First-principles data

When a neutral F monovacancy (V_F) (next to 2 Li and 2 Mn) in Li2MnF5 [C2/c] (32-atom supercell, referenced to the pure elements) is calculated with r²SCAN+rVV10, the E_f is 4.61 eV.
We ran r²SCAN on the (100) surface of TaRuRhGa [I-4m2] (4.1 Å film) and found that its calculated band gap is 0.00 eV.
We ran r²SCAN on Ir2RhGa4 [I4/mmm] and found that its cell length a is 6.045 angstrom and its unit-cell parameter c is 5.814 angstrom.
When Cu2MoSe4 [I-42m] is calculated with r²SCAN+rVV10, the directional harmonic mean hole mass ⟨1/m_h*⟩⁻¹ is 0.720 m0.